Computed values

| formula | case | theory | remark | result |
|---|---|---|---|---|
| O vacancy in the vicinity of the a-InGaZn4O7/a-HfO2 interface | 0.6 Å into the amorphous InGaZn4O7 from interface 1, at a site bonded to 1 Ga + 1 Hf + 1 Zn | HSE06 | one site in one model; one charge is only metastable; the glass itself may hold the carrier; not converged with the cell's size; this method missed its lab check; includes rebonding | vertical charge transition level above the VBM of amorphous InGaZn4O7 (charge 0 → +1) 1.11 eV; reorganisation energy released in charge state +1 after vertical charge transition from 0 1.42 eV; total mass-weighted displacement, +1/0 15.3 amu^½ Å |
| extra O atom at an interstitial site near the amorphous Al2O3/amorphous InGaZn4O7 interface | 1.4 Å into the amorphous Al2O3 from interface 2, bonded to 2 Al + 1 In at charge +1, bonded to 2 Al + 1 In at charge -2 | HSE06 | one site in one model; a metastable level; the defect moves or rebonds away from this site; its depth differs with its charge; this method missed its lab check; includes rebonding | vertical charge transition level above the VBM of amorphous InGaZn4O7 (charge -1 → -2) 3.38 eV; reorganisation energy released in charge state -2 after vertical charge transition from -1 2.24 eV; total mass-weighted displacement, -1/-2 9.5 amu^½ Å |